Calculated properties

At the HSE06 level, Mg2Cd4TeSSe4 in C2/m (remark: doubtful: it includes the strain energy of another functional's geometry) shows an energy relative to the composition-weighted average of MgCd2SSe2 and MgCd2TeSe2 in their Immm forms of 2.521 meV atom⁻¹.